First-principles data

YIn3, (111) slab, approximately 10 Å thick by r2SCAN+rVV10 (remark: doubtful) => density of electronic states g(E) within roughly 0.2 eV on either side of the Fermi level 0.431 states/eV per atom
Ga3AlN3P (space group Cm), Zn substituting for Ga (site 3 of 3), 5.56% Zn by DFT (PBEsol) (remark: doubtful) => total magnetic moment per cell 0.333 μB, largest single-site spin moment (m_max) 0.050 μB